Simulation summary

Compound & Symmetry & Case & Functional & Remark & Result \\
\hline
CH3CH2C adsorbed on Al/Cu-terminated η2-CuAl(001) (axes b < c < a) & - & - & rev-vdW-DF2 & - & net charge of the adsorbed species by Bader analysis -1.60 e; adsorbate-induced work function change, one adsorbate per 1.23 nm² -0.13 eV; maximum harmonic vibrational wavenumber of the adsorbate 2995 cm-1 \\
amorphous In-Ga oxide (In:Ga = 3:1) & - & O atom (bonded to 2 In and 2 Ga; 3.74 Å from the defect) at interstitial H (charge -1; as a hydroxyl; nearest metals In at 2.4 Å, Ga at 2.6 Å, In at 2.6 Å, In at 2.7 Å and In at 2.8 Å) & LAK on r2SCAN geometries & such values missed their lab check; a learned potential made the glass; it may ionize in a larger cell; metals trap two of the electrons, and in HSE06 such forms are almost never as stable as charge +1 & NQCC C_Q for ¹⁷O -3.96 MHz \\
baddeleyite-type hafnium dioxide & - & interstitial Rh atom, charge +2, spin 1/2, about Ci symmetry, nucleus: O with 3 Hf at 2.04 to 2.12 Å, 4.99 Å from the atom with the most spin, mean of 2 alike & HSE & - & isotropic part of the ¹⁷O hyperfine tensor -0.93 MHz; ¹⁷O anisotropic HFCC A_aniso (A∥ = A_iso + 2A_aniso) -0.59 MHz; ¹⁷O nuclear quadrupole coupling e²Qq/h -0.79 MHz; electric field gradient asymmetry parameter 0.82; spin density integrated over the atom's Voronoi cell 0.003 electrons; p-projected spin magnetization within the atom's PAW sphere 0.002 electrons \\
copper dialuminide (CuAl2) & No. 140 & self-supporting film (orientation (100), thickness 0.8 nm), 8 atomic layers, both faces Al-terminated and cut 1.09 Å above the next Al layer, with 3.5 O atoms/nm² adsorbed in an ordered layer on the top face, 300 K, current along [010] & RPBE on rescaled r2SCAN geometries & not checked against measurements; partly reconstructed from the ideal cut & conductance per unit width in the ballistic limit 5.55 G₀/nm; specific ballistic conductance G_b/A 0.527 ×10¹⁵ S/m²; ballistic conductance per unit area relative to bulk 0.559; conductivity relative to bulk at the same constant relaxation time 0.438; fraction of the adsorbate-free film's ballistic conductance along the same lattice direction 0.719 \\
ordered In0.5Al0.5P & No. 115 & substitutional Ge on the Al site, with the pure elements as reservoirs & HSE & not checked against measurements & formation energy with the Fermi level at midgap 1.71 eV; favored charge state for the Fermi level at the gap center 1 e; defect formation energy of the +1 charge state for E_F at the valence band edge 0.58 eV; defect formation energy of the 0 charge state for E_F at the valence band edge 2.50 eV; defect formation energy of the -1 charge state for E_F at the valence band edge 4.59 eV \\
Be on Ta's site in amorphous Ta50N32O18 & - & mean over sites & RPBE on r2SCAN geometries & not checked against measurements; a learned potential made the glass; some hops end in hardly any well; some hops don't start from their lowest state; sites were chosen for an easy hop of the host's atom & vacancy exchange barrier with a neighboring Ta vacancy 0.50 eV \\
Si(100)-2×1 fully covered by F-Si-Si-F dimers & - & one impact of a neutral 5 eV H atom, incident along the normal, aimed at a point 0.1 Å from the highest Si atom, on a line that passes 0.59 Å from F 1.5 Å above the top and 0.10 Å from Si at the top, slab at 0 K, at the moment of the greatest force on the projectile & r2SCAN molecular dynamics & the total energy wasn't well conserved; one trajectory, not a mean & E_k(projectile) 1.32 eV \\
hexagonal La2O3 & P-3m1 & Bi on La's site & r2SCAN with HSE06 band edges & spin-orbit coupling matters here, and is left out; r2SCAN misplaces the host's 4f levels; the host's gap may be too narrow & charge-state transition level (2-/4-) referenced to the VBM 4.17 eV; charge-state transition level (2-/4-) under the CBM 1.11 eV \\
gas-phase protolysis Hf(N(CH3)2)3Cp + N2H4 → Hf(N(CH3)2)3(NH2NH) + CpH & - & - & r2SCAN-D4//ωB97X-D3(BJ) & the same calculation in ωB97M-V missed its lab check on activation energies & enthalpic barrier at 298 K from infinitely separated reactants along the singlet reaction path 56.6 kJ mol⁻¹ \\
β-Ga2O3 & C2/m & Ti on Ga's site next to Zn on Ga's site, in its lowest form at each charge & HSE & not checked against measurements & lowest eigenvalue of the elastic dipole tensor in charge state 0 (positive for lattice expansion) 4.9 eV; intermediate eigenvalue of the elastic dipole tensor in charge state 0 (positive for lattice expansion) 5.3 eV; P_1 in the 0 charge state (elastic dipole principal values ordered P_1 ≥ P_2 ≥ P_3, positive for dilatation of the crystal) 6.0 eV \\
hydroxylated alpha-phase Al2O3 (0001) with 15.3 × 10¹⁴ bridging OH groups per cm² & - & C atom (in CH3AlClO3; bonded to 3 H and O) of the adsorbed product of the step O-AlMeCl* + O3 → O-AlCl(OOOMe)* (earlier: AlMe2Cl monomer binds at O-H and loses Me as CH4), coverage 0.73 per nm² & r2SCAN+rVV10 & the product may have lower forms & length of the C–H bond 1.09 Å; length of the C–O bond 1.42 Å; height along the surface normal, measured from the adsorbate-free slab's topmost heavy atom 4.3 Å \\
pristine iridium (111) substrate & - & Cl atom (bonded to 3 Ir of the surface; one of 2 alike) of the adsorbed product of the step WCl4* → WCl3* + Cl* (earlier: WCl5 dissociates at its bond to Cl), coverage 0.98 per nm² & r2SCAN+rVV10 & the product may have lower forms & min. Cl-Ir bond length (to surface) 2.44 Å; longest Cl–Ir bond length to the surface 2.57 Å; height along the surface normal, measured from the adsorbate-free slab's topmost heavy atom 1.9 Å \\
(0001) surface of β-Si3N4 bearing 6.0 OH and 6.0 NH per square nanometer & - & band of the symmetric N-C stretch of CH3 bonded to N (3 modes per cell) at the reacting site after the step O-H* + Hf(NMe2)4 → O-Hf(NMe2)3* + HNMe2, 1.5 nm² cell & r2SCAN+rVV10 & not checked against measurements; the product may have lower forms & absolute IR intensity A per cell (E-field perpendicular to the surface) 92 km/mol \\
Ge(100)-(2×1) fully covered by OH–Ge–Ge–H dimers, all oriented the same way within the row & - & etch step (*Ge)2(*GeH)Ge(OH) + HBr(g) → (*Ge)2(*GeH)GeBr + H2O(g) (HBr replacing OH), at the Ge that starts bonded to O at 1.80, Ge at 2.44, Ge at 2.45 and Ge at 2.52 Å, whose 1.80 Å bond breaks, 1.28 nm² cell & r2SCAN+rVV10 & the saddle covers only a later part of the step & Ge-Br distance at the transition state (a bond that the reaction forms) 2.61 Å; O-H distance at the transition state (a bond that the reaction forms) 0.97 Å; bromine–hydrogen separation in the transition state for the bond that breaks 2.44 Å; germanium–oxygen separation in the transition state for the bond that breaks 2.32 Å \\
amorphous In-Ga-Zn oxide (In:Ga:Zn = 1:3:6) & - & O atom (bonded to 4 Zn at 1.95 to 2.09 Å), defect-free, quenched sample 5 & HSE06 on r2SCAN geometries & such values missed their lab check; a learned potential made the glass & NQCC C_Q for ¹⁷O 1.72 MHz \\
a-In–Ga–Zn–O with cation ratio In:Ga:Zn = 5:1:3 & - & O atom (bonded to 3 In; 3.99 Å from the defect) at interstitial H (charge -1; as H on metal; nearest metals Zn at 1.7 Å, In at 1.9 Å, Zn at 2.6 Å, In at 3.2 Å and In at 3.3 Å) & r²SCAN & not checked against measurements; a learned potential made the glass; usually not the lowest form at this charge; includes a lasting rearrangement of the glass; without the cell's charged background, about 0.2 eV higher per unit of positive charge; with the core hole its sign may differ & initial-state ΔBE(O 1s) vs. the O mean in the defect-free film -0.28 eV; change in the atom's initial-state O 1s binding energy on introducing the defect 0.05 eV \\